Simulation summary

clean Al(111), surface Al atom (bonded to 6 Al, and to Cl and W of the adsorbate; 0.3 Å above the adsorbate-free surface's top heavy atom) beside the adsorbed product of the step WCl5 → WCl4* + Cl*, adsorbate coverage of 0.91 per nm² | r2SCAN on r2SCAN+rVV10 geometries (remark: the product may have lower forms) | Al Bader charge (ground state) 0.83 e | Bader charge on Al in the core-hole state, including the charge of the hole -0.41 e
bare amorphous Al2O3, surface Al atom (bonded to 5 O; 2.4 Å below the adsorbate-free surface's top heavy atom) beside intact adsorbed ZrCl4, coverage 0.90 per nm² | r2SCAN on r2SCAN+rVV10 geometries (remark: one small patch, and a learned potential made the glass; at best metastable, as a reacted form is lower) | Al Bader charge (ground state) 2.51 e | Bader charge on Al in the core-hole state, including the charge of the hole 2.96 e